Crystal & Theory & Remark & Log10 of the rate per molecule in s⁻¹ under 100 Pa of the co-reactant (200 °C) & Log10 of the rate per molecule in s⁻¹ under 100 Pa of the co-reactant (300 °C) & Log10 of the rate per molecule in s⁻¹ under 100 Pa of the co-reactant (400 °C) \\
\hline
the gas-phase reaction Sb(OEt)3 + HF → SbF(OEt)2 + EtOH & transition-state theory on CCSD(T)//PBE0-D3(BJ) & not checked against measurements; the reactants first form a complex; the barrier from the reactants' complex may be much higher & 2.6 & 2.5 & 2.4 \\